gas-phase dissociative electron attachment e⁻ + NbCl4(NHMe) → NbCl4⁻ + NHMe
functional: ωB97M-V//ωB97X-D3(BJ)
remark: not checked against measurements
minimum energy thermochemically required for the reaction at 0 K: -0.19 eV

the gas-phase dissociative electron attachment e⁻ + V(NH2) → V⁻ + NH2
functional: B2GP-PLYP-D3(BJ)//ωB97X-D3(BJ)
remark: not checked against measurements
minimum energy thermochemically required for the reaction at 0 K: 2.91 eV